GaInNa₂Ge₄N₈ [P1] by r2SCAN+rVV10 -> density 5.35 g/cm³, energy above competing phases 36 meV/atom, cohesive energy 4.28 eV/atom